Simulation summary

RPA@r2SCAN run on VCrW (I4mm) finished: formation energy = 0.0 eV/atom
DFT-HSE06 run on La-Y-Cd compound LaY4Cd (No. 123) finished: calculated band gap = 0.0 eV
Hartree-Fock+SOC run on calcium metasilicate (No. 19) finished: calculated band gap = 15.0 eV
DFT-PBEsol run on RbKTl2Br2Cl2 (P2/m) finished: mean electronic relative permittivity = 3.386, long-wavelength refractive index (mean over directions) = 1.840
MS1 run on geikielite (magnesium titanate) (No. 148), -3% uniaxial strain along [0001] finished: calculated band gap = 3.9 eV; vs observed: unstrained MgTiO3 (geikielite, R-3): band gap 3.7 eV
DFT-HSE06 run on Ga2AlNSb2 (No. 119) finished: lowest optical phonon at the zone centre (negative if imaginary) = -229.6 cm⁻¹
DFT-r2SCAN run on Nb-Fe-Pt-Sn compound Nb2FePtSn2 (No. 122), +3% biaxial strain in the (100) plane finished: lowest optical phonon at the zone centre (negative if imaginary) = 86.41 cm⁻¹
r2SCAN+D3(BJ)-ATM run on strontium hafnium oxide (Sr2HfO4) (No. 55), -1.5% biaxial strain in the (001) plane finished: energy relative to the unstrained cell = 5.404 meV/atom, mean in-plane stress, positive in tension = -3.981 GPa
DFT-r2SCAN run on lanthanum iron indium boride (LaFe2In2B) (No. 123) (remark: without LO-TO splitting) finished: highest zone-center phonon frequency = 491 cm-1
SevenNet-l3i5 (machine-learned potential) run on Na2SnZrSeS3 (Pm) finished: shear modulus (Hill average) = 16.29 GPa, Young's modulus (Hill average) = 41.63 GPa, highest zone-centre vibration of the computed cell = 261.9 cm⁻¹, energy of mixing from Na2SnZrSe4 and Na2SnZrS4 in the P2/m structure = 0.611 meV/atom, Poisson's ratio (Hill average) = 0.278, longitudinal speed of sound in a polycrystal = 3.753 km/s
MACE-MPA-0 (machine-learned potential) run on V-Cu-Al compound VCuAl (No. 129) (remark: without LO-TO splitting) finished: highest zone-center phonon frequency = 323 cm-1
PET-OMat-S (machine-learned potential) run on triclinic CaGe2O5, +1% biaxial strain in the (100) plane (remark: without LO-TO splitting) finished: highest zone-center phonon frequency = 790 cm-1
DFT-r2SCAN run on barium hafnium palladium oxide (Ba2HfPdO6) (No. 225) finished: formation energy = -2.7 eV/atom
MS0 run on ZnNiGaAl (P4mm) finished: density of states within about 0.2 eV of the Fermi level = 0.288 states/eV per atom, mean Fermi velocity = 7.761 10⁵ m/s
DFT-PBEsol run on Ir-Cu compound IrCu (No. 166) finished: bulk modulus = 271 GPa
PET-OMat-S (machine-learned potential) run on ZrTi2B6 (R-3m) (remark: without LO-TO splitting) finished: highest zone-center phonon frequency = 857 cm-1
r2SCAN0 run on ordered Cd0.8Zn0.2Se0.2Te0.8 (No. 119) finished: calculated band gap = 2.4 eV
DFT (LDA) run on rubidium calcium chloride (RbCa2Cl5) (No. 71) finished: shear modulus (Hill average) = 16.27 GPa, Young's modulus (Hill average) = 42.03 GPa, Poisson's ratio (Hill average) = 0.292, longitudinal speed of sound in a polycrystal = 4.411 km/s, transverse speed of sound in a polycrystal = 2.392 km/s
DFT (LDA) run on Ca3At2I4 (No. 2) finished: hole mass (harmonic mean over directions) = 0.530 m_e, shear modulus (Hill average) = 8.70 GPa, Young's modulus (Hill average) = 22.09 GPa, highest zone-centre vibration of the computed cell = 219.2 cm⁻¹, energy of mixing from CaAt2 and CaI2 in the P-3m1 structure = 0.922 meV/atom, Poisson's ratio (Hill average) = 0.270
PET-OMAD-S (machine-learned potential) run on AgZnVS2O2 (No. 5) finished: shear modulus (Hill average) = 12.04 GPa, Young's modulus (Hill average) = 31.79 GPa, highest zone-centre vibration of the computed cell = 805.7 cm⁻¹, energy of mixing from AgZnVO4 and AgZnVS4 in the I-4 structure = -14.30 meV/atom, Poisson's ratio (Hill average) = 0.320, longitudinal speed of sound in a polycrystal = 3.313 km/s
PET-MAD-S 1.6 (machine-learned potential) run on dinickel boride (No. 140), +1% biaxial strain in the (001) plane (remark: without LO-TO splitting) finished: highest zone-center phonon frequency = 468 cm-1
HSE12s run on Ti3NbMoGe3 (P4mm) finished: calculated band gap = 0.0 eV
DFT-PBEsol run on La-Ca-Mg compound La3CaMg2 (No. 123) (remark: without LO-TO splitting) finished: highest zone-center phonon frequency = 209 cm-1
DFT-r2SCAN run on barium magnesium phosphide (BaMg5P4) (No. 164), +2.25% uniaxial strain along [1-100], other dimensions held finished: lowest optical phonon at the zone centre (negative if imaginary) = 68.79 cm⁻¹, mean electronic relative permittivity = 7.684, long-wavelength refractive index (mean over directions) = 2.772
DFT-HSE06 run on ScAlN2 (R-3m), +1% biaxial strain in the (0001) plane finished: calculated band gap = 1.6 eV
DFT-r2SCAN run on Ta-Mo-Pt compound Ta5MoPt2 (No. 115) finished: formation energy = -0.4 eV/atom
DFT-r2SCAN run on BeGaAlTe4 (I-4), +1.6% biaxial strain in the (001) plane, other dimensions held (remark: without LO-TO splitting) finished: highest zone-center phonon frequency = 427 cm-1
DFT-PBEsol run on Lu2BiAsO8 (C2), +2.4% biaxial strain in the (001) plane, other dimensions held finished: lowest optical phonon at the zone centre (negative if imaginary) = 58.64 cm⁻¹
DFT-PBEsol run on Ga3GeCN3 (Pm), on the lattice of Ga3SiCN3 (remark: without LO-TO splitting) finished: highest zone-center phonon frequency = 777 cm-1
DFT-PBEsol run on zinc mercury oxide (Zn2HgO3) (No. 166) finished: volume = 12 Å³/atom
r2SCAN+D4 run on strontium gold oxide (SrAuO2) (No. 12) finished: volume = 16 Å³/atom
HSEsol run on WTi2S5Te (No. 156), on the lattice of WMo2S5Te finished: largest spin moment on one atom = 0.525 μB